Calculated properties

As measured, unstrained Fe (Im-3m) has a saturation moment per atom of 2.221 μB.
Q: What does PBE give for α-Fe (biaxially strained by +2% in the (001) plane)?
A: The net magnetization is 2.3 μB/atom.

Q: What does PBE give for a 2D sheet of Nb2TaO6?
A: The near-Fermi-level density of states (DOS, window half-width ≈ 0.2 eV) is 0.176 states/eV per atom.